DFT results

r²SCAN+rVV10 gives the (011) facet of cesium indium bromide CsIn3Br6 (Pnnm, no. 58) an E_surf of 0.16 J/m^2. PBEsol predicts that the titanium thallium boride Ti6TlB11 (R-3m, no. 166) has an average volume per atom of 9.4 Å³ per atom. r2SCAN gives Ti2FeCo3Sn2 (Pn-3m) a maximum local magnetic moment of 1.60 Bohr magnetons, a net magnetization of 0.31 T, a Fermi-level spin polarization magnitude of 85 % and an energy of the lowest non-ferromagnetic order relative to the ferromagnetic state of -21 meV per magnetic atom. HSE06+D3 predicts that the indium aluminum selenide InAlSe3 (P6_1, no. 169) has an average volume per atom of 25.4 Å³ per atom. r2SCAN gives the (011) facet of yttrium rhodium copper arsenide Y2RhCuAs2 (Pmmn, no. 59) a work function Φ of 3.61 eV. r2SCAN predicts that the (0001) surface of TlScZr2Se6 (P-31m) (remark: may be polar) has an E_surf of 0.19 J/m^2. HSE06 gives NiCu5SnGe (Pm) a D_calc of 8.91 g/cm^3 and a decomposition energy (negative if stable) of 37 meV atom⁻¹. HSE06 gives thorium pyrophosphate (P2_12_12_1, no. 19) a calculated direct band gap of 7.25 eV and a calculated Eg^SOC of 7.23 eV. r2SCAN gives the titanium molybdenum nitride Ti7MoN8 (R-3m, no. 166) a formation enthalpy of -1.73 eV/atom. r2SCAN gives V2W intermetallic (P-3m1, no. 164) (treated as non-magnetic) an average volume per atom of 14.1 Å³ per atom. r2SCAN predicts that the yttrium oxide Y3O (R-3c, no. 167) has a net spin moment of 0.00 Bohr magnetons per atom. r²SCAN+rVV10 predicts that Y2CTe (P6_3/mmc, no. 194) has an average volume per atom of 22.2 Å³ per atom.